Zr₂AuGa₂ (space group P4/mbm, No. 127) | DFT (r2SCAN) | mean interband ε2 from 800 to 2500 nm: 28
PdAu₅Zn₄ (space group P4/mmm, No. 123) | DFT (r2SCAN) | mean interband ε2 from 800 to 2500 nm: 30
BaCuAuSn2 (space group I-4m2) | DFT (r2SCAN) | mean interband ε2 from 800 to 2500 nm: 15
Ag₁₂AlSn₃ (space group P4/mmm, No. 123) | DFT (r2SCAN) | mean interband ε2 from 800 to 2500 nm: 31
YPt₂Al (space group Pnma, No. 62) | DFT (r2SCAN) | mean interband ε2 from 800 to 2500 nm: 30
V₂MnNiIr₂Al₂ (space group P4̄m2, No. 115) | DFT (r2SCAN) | mean interband ε2 from 800 to 2500 nm: 34
Ti₂Nb₃Al₄ (space group C2/m, No. 12) | DFT (r2SCAN) | mean interband ε2 from 800 to 2500 nm: 46
LaCoAl₅ (space group P4/mmm, No. 123) | DFT (r2SCAN) | mean interband ε2 from 800 to 2500 nm: 23
Zr2CuGe2 (space group C2/m) | DFT (r2SCAN) | mean interband ε2 from 800 to 2500 nm: 27
Zr₅S₂ (space group C2/c, No. 15) | DFT (r2SCAN) | mean interband ε2 from 800 to 2500 nm: 42
Sr₂MgZn₄Sn₃ (space group P4̄m2, No. 115) | DFT (r2SCAN) | mean interband ε2 from 800 to 2500 nm: 19
La₃PdGa₁₀ (space group Pmmm, No. 47) | DFT (r2SCAN) | mean interband ε2 from 800 to 2500 nm: 35